Simulation summary

Calculations on an added O atom (bonded to 1 Al at 1.86 Å and 2 Hf at 2.02 to 2.20 Å; 1.9 Å into the monoclinic HfO2(001) from the electrode's outer plane) at interstitial O (1.9 Å into the monoclinic HfO2(001) from the electrode's outer plane) in a stack of Ti3AlC(001)/m-HfO2(001)/Ti3AlC(001) stack with PBEsol ΔSCF on r2SCAN geometries (remark: atoms' shifts narrowly missed their lab check; one small model of the interface; the stack's own moments are left out; the shift's zero is unsure by a few tenths of an eV) yield a core-level O 1s binding-energy shift (relative to the mean line 3 to 5.5 Å from the metal in the monoclinic HfO2(001) without the defect) of -0.80 eV, an initial-state part of the O 1s shift (relative to the mean line 3 to 5.5 Å from the metal in the monoclinic HfO2(001) without the defect) of -0.51 eV and a final-state (screening) part of the O 1s shift (relative to the mean line 3 to 5.5 Å from the metal in the monoclinic HfO2(001) without the defect) of -0.29 eV. With LAK ΔSCF on r2SCAN geometries, we obtain for an O atom (bonded to 3 Hf at 2.02 to 2.13 Å; 2.7 Å from the defect's centre; 4.5 Å into the monoclinic HfO2(010) from the electrode's outer plane) at interstitial C (2.1 Å into the monoclinic HfO2(010) from the electrode's outer plane) in a stack of monoclinic HfO2(010) between TiN(001) electrodes (remark: atoms' shifts narrowly missed their lab check; one small model of the interface; the stack has a lower, rebuilt form; includes a wider rearrangement of the stack; atoms move off their sites; the shift's zero is unsure by a few tenths of an eV) a core-level O 1s binding-energy shift (relative to the mean line 3 to 5.5 Å from the metal in the monoclinic HfO2(010) without the defect) of -0.77 eV. Calculations on an O atom (neighbours Ga at 1.90 Å (which has 4 O), In at 2.23 Å (5 O), In at 2.26 Å (6 O), In at 2.28 Å (6 O); 3.59 Å from the defect) at an O vacancy with one H 4.2 Å away (charge -1; as H on metal; the missing O was bonded to 1 In and 2 Ga; the metals nearest to the vacant site are Zn at 1.7 Å, In at 1.8 Å, In at 2.3 Å, In at 2.4 Å and Ga at 3.5 Å) in amorphous multicomponent oxide with In, Ga and Zn cations in a mole ratio of 4:1:1 with HSE06 ΔSCF on r2SCAN geometries (remark: not checked against measurements; a learned potential made the glass; metals trap two of the electrons, and in HSE06 such forms are almost never as stable as charge +1; without the cell's charged background, about 0.2 eV higher per unit of positive charge) yield a core-level O 1s binding-energy shift (relative to its element's mean in the defect-free film) of -0.25 eV. Calculations on Ge on Si's site in Si2N2O in Cmc21 (charge -2, atom: O with 1 Si at 1.60 Å and 1 Ge at 1.83 Å, 1.8 Å from the defect) with PBEsol ΔSCF on r2SCAN geometries (remark: such values missed their lab check; metastable, as the same atoms form a lower defect) yield a core-level O 1s binding-energy shift (relative to the perfect crystal) of -2.84 eV. With r2SCAN ΔSCF on r2SCAN+rVV10 geometries, we obtain for an O atom (in GeH3O3; bonded to O and Ge) of the adsorbed product of the step O-GeH3* + O3 → O-GeH2(OOOH)* (earlier: Ge2H6 binds at O-H and loses GeH3 as GeH4; GeH3 = germyl) on α-cristobalite SiO2(101) surface with 4.9 single silanol groups per nm² (0.61 nm⁻² coverage) (remark: not checked against measurements; the product may have lower forms) a core-level O 1s binding-energy shift (relative to O bonded to O in gaseous O3) of -3.08 eV, an initial-state part of the O 1s shift (relative to O bonded to O in gaseous O3) of -1.31 eV and a final-state (screening) part of the O 1s shift (relative to O bonded to O in gaseous O3) of -1.77 eV. With PBEsol ΔSCF on r2SCAN+rVV10 geometries, we obtain for a surface O atom (bonded to 3 La, and to Si of the adsorbate; 0.5 Å above the adsorbate-free surface's top heavy atom) beside reacted SiHMe3 (split into C3H9Si (on O) and H (on La)) on bare hexagonal La2O3(0001) (coverage 0.83 per nm²) (remark: its lab check passed, but had no case like this; the substrate's O line converged slowly; other products may be lower; a little less sure, as it converged slowly) a core-level O 1s binding-energy shift (relative to the substrate's own line) of 1.78 eV. With HSE06 ΔSCF, we obtain for an O atom (bonded to 1 H at 0.97 Å, 1 Si at 1.70 Å and 1 Zr at 2.22 Å; bonded to the added H; 2.3 Å into the amorphous SiO2 from the SiO2/Hf0.5Zr0.5O2 interface nearest the channel's lower face) at interstitial H (charge +1; 2.8 Å into the amorphous SiO2 from the SiO2/Hf0.5Zr0.5O2 interface nearest the channel's lower face) in a stack of Hf0.5Zr0.5O2/SiO2 on Si(001) (remark: atoms' shifts narrowly missed their lab check; one small model of the interface) a core-level O 1s binding-energy shift (relative to the same atom without the defect) of 3.03 eV. With HSE06 ΔSCF on r2SCAN+rVV10 geometries, we obtain for an O atom (in HO3; bonded to H and O) of reacted O3 (turned into HO3 (with H from the slab, on Ge)) on 2×1-reconstructed Ge(100) slab with both atoms of every dimer singly H-terminated (0.78 nm⁻² coverage) (remark: not checked against measurements; other products may be lower; less sure, as electrons probably drifted into a level that the hole pulls down) a core-level O 1s binding-energy shift (relative to O bonded to O in gaseous O3) of -3.99 eV.